DFT results

| Formula | System | Functional | Shortest Au-Au bond length in the cluster [Å] | Minimum distance to surface Si atoms [Å] | Cluster net charge from Bader analysis [e] | net spin magnetization of the cluster by Hirshfeld partitioning [Bohr magnetons] | Adhesion energy relative to the free cluster frozen in its supported geometry (positive = bound) [eV] |
|---|---|---|---|---|---|---|---|
| supported Au_4 on the bare CoSi2(111) surface terminated by the Si-Co-Si trilayer | most stable horizontal arrangement | r2SCAN+rVV10 | 2.74 | 2.45 | -1.56 | 0.0 | 10.00 |